Simulation summary

Formula & Case & Method & Remark & Result \\
\hline
CH$_3$ adsorbed on Pt(111) & lateral cell area: 1.29 nm² & rev-vdW-DF2 & at best metastable in rev-vdW-DF2; a forced packing, past saturation & eΦ at an adsorbate coverage of 11.7 per nm² 4.57 eV; adsorbate Bader charge, averaged over the adlayer, at 11.7 adsorbates/nm² -0.06 e \\
clean Mo(110) surface & reaction MoCl5 → MoCl4* + Cl* at a full inhibitor layer of (dimethylamino)trimethylsilane (bound by SiMe3(NMe2) → SiC5H14N* + ½ H2; 2.0 per nm²), less one molecule per cell,, lateral cell area 1.54 nm², under 10 Pa of gas & transition-state theory on rev-vdW-DF2//r2SCAN+rVV10 & not checked against measurements; an upper limit; with estimated vibrations & log10 of the reactive uptake coefficient at 400 °C 0.0 \\